{"compound": "cubic CuAg3Br4", "space_group": "P-43m", "method": "PW91", "remark": "doubtful: it includes the strain energy of another functional's geometry", "enthalpy of mixing ΔH_mix from the F-43m end members AgBr and CuBr [meV atom⁻¹]": 2.575}